DFT results

Formula; System; Method; Remark; Result
a-SiO_x with x = 1.5 (simulation cell: Si44O66); one H2O molecule, energetically preferred site in one glass model, centered 2.77 Å from the nearest atom of the unperturbed network, closest approach H–O at 1.92 Å; r²SCAN+rVV10; "not checked against measurements; the glass is a bond-switching model"; "solution energy (from the free gas, negative if bound) -0.64 eV; zero-point correction to the solution energy 0.08 eV"
aqueous cleavage of the Si-N bond of Si(NH2)2(OH)-NHSiH3 (a cluster model of silicon nitride) by acetic acid; 3 added explicit waters, c(etchant) = 1 mol/L, along the associative path; PBE0-D3(BJ)/SMD//B3LYP-D4; this method missed its lab check; "Gibbs energy of the reactant complex relative to the separated reactants (25 °C) -3.7 kJ/mol; Gibbs energy of the first transition state relative to the separated reactants (Si-O forms, 25 °C) 37.5 kJ/mol; Gibbs energy of the first intermediate relative to the separated reactants (adduct, 25 °C) 4.8 kJ/mol; Gibbs energy of the second transition state relative to the separated reactants (H transfer, 25 °C) 12.9 kJ/mol; Gibbs energy of the second intermediate relative to the separated reactants (adduct, 25 °C) -11.1 kJ/mol; Gibbs energy of the third intermediate relative to the separated reactants (adduct, 25 °C) -44.8 kJ/mol"